Computed values

Within PET-OMat-S (machine-learned potential), CoS6Sr2W in Fm-3m (remark: without LO-TO splitting) is found to have a highest zone-center phonon of 427 cm-1.